First-principles data

According to DFT-PBE, SrFe2Ge2 in Pmmn, orthorhombic has a mean atomic volume of 18.4 Å³/atom.